First-principles data

Compound & Space group & System & Functional & Remark & Result \\
\hline
orthorhombic Nb4V3C2N5 & Imm2 & substitutional tantalum on the niobium site (site 3 of 4), with 25% tantalum & HSE12s & - & net spin magnetisation per cell 3.845 μB; highest spin moment of any atom 1.645 μB \\
monoclinic Li2BaSiSSe3 & Cm & substitutional antimony on the selenium site (site 1 of 2), 1 in every 12 substituted & revTPSS & doubtful: it includes the strain energy of another functional's geometry & ΔE_sub 2.93 eV \\
cubic perovskite BaNbO3 & - & - & DFT (r2SCAN) & - & density of states within about 0.4 eV of the Fermi energy 0.255 states/eV per atom \\
Mg2Zn5O7 & Cm & neutral O vacancy (site 4 of 7), 28-atom cell, from the pure elements & DFT (r2SCAN) & - & formation energy 4.61 eV \\